Q: What does SevenNet-l3i5+D3(BJ) (machine-learned potential) give for Pb2HfZr5O14 in Pm?
A: The heat of formation is -2.97 eV per atom.